Q: What does r2SCAN give for W2Be17 (R-3m)?
A: The mean Bader basin volume V_Bader of W is 21.8 Å3 and the mean Bader basin volume V_Bader of Be is 3.4 Å3.

Task: estimate the r2SCAN result for trigonal AgRhAsO6 (P-31c).
Answer: mean Bader basin volume V_Bader of Ag 14.5 Å3, mean Bader basin volume V_Bader of Rh 10.3 Å3, mean Bader basin volume V_Bader of As 6.0 Å3 and mean Bader basin volume V_Bader of O 11.6 Å3